tungsten digermanide (space group No. 180) / DFT-HSE06 / density of electronic states g(E) within roughly 0.2 eV on either side of the Fermi level: 0.110 states/eV per atom
Ti3GeO (space group Pm-3m) / MS-B86bl / density of electronic states g(E) within roughly 0.2 eV on either side of the Fermi level: 0.780 states/eV per atom / spin polarization near E_F: -17.97 % / largest local spin magnetic moment μ_spin: 0.721 μ_B
NbO (space group P4/nmm) / OFR2 / density of electronic states g(E) within roughly 0.2 eV on either side of the Fermi level: 0.716 states/eV per atom / avg. Fermi velocity v_F: 3.377 10⁵ m/s
IrCuMo4WTa (space group No. 25), +2% biaxial strain in the (010) plane / r²SCAN+SOC (remark: doubtful: the average over energy may be far from the value at the Fermi level itself, and can even change the other way) / density of electronic states g(E) within roughly 0.2 eV on either side of the Fermi level: 1.034 states/eV per atom